Within r2SCAN+rVV10, a surface O atom (bonded to 2 H and Hf; donating 2 H bonds to O; 1.2 Å below the adsorbate-free surface's top heavy atom) beside reacted CF3COOH (split into C2F3O2 (on Hf) and H (on O)) on amorphous HfO2 with 6.7 OH per nm² (coverage 0.84 per nm²) (remark: one small patch, and a learned potential made the glass; other products may be lower) is found to have a shortest O-H bond distance of 0.97 Å, a length of the longest oxygen–hydrogen bond of 1.02 Å, an O–Hf bond length of 2.17 Å and a shortest donated H···O hydrogen-bond length of 1.57 Å.